{"formula": "GaN (gallium nitride)", "case": "Mn-P pair (Mn_Ga–P_N), charge state +1, Cs symmetry, close to C3v", "xc": "DFT (r2SCAN)", "P–Mn bond length at the defect [Å]": 2.183, "net spin magnetic moment [Bohr magnetons]": 3}